HSE06 run on MgMnCu2N [P4/mmm] finished: net magnetic moment = 0.00 μB per atom
r²SCAN+SOC run on BiVCl6 [R-3] finished: net magnetic moment = 0.25 μB per atom
optB88-vdW run on Ni6ZnPb [P-6m2] finished: net magnetic moment = 0.12 μB per atom
MVS run on SmCo3B2 [P6/mmm] (remark: doubtful) finished: net magnetic moment = 0.71 μB per atom [expt.: saturation moment per atom = 0.02 μB]